Computed values

unsupported (-111) nanosheet comprising 5 cationic layers of m-Hf0.5Zr0.5O2 (P21/c), alternating Hf/Zr layers, NH substituted for O at 4 site(s) per 44 Å² cell on each side | r²SCAN+rVV10 (remark: not checked against measurements) | mean cation q_Bader (cation layer 1 from the surface, two-face average): 2.56 e | mean cation q_Bader (cation layer 2 from the surface, two-face average): 2.63 e | mean cation q_Bader (cation layer 3 from the surface, two-face average): 2.66 e